Simulation summary

Compound; Case; Functional; Remark; Formation enthalpy [eV]
AuCoF6; neutral F vacancy (site 2 of 3) in a sheet, 32-atom cell, from the pure elements; HSE06 hybrid DFT; doubtful: it includes the strain energy of another functional's geometry; 2.19